{"formula": "Ti6Si2P", "sg": "P-62m", "xc": "DFT (r2SCAN)", "width of hyperbolic range [eV]": 0.00, "mean interband ε2 from 800 to 2500 nm": 43}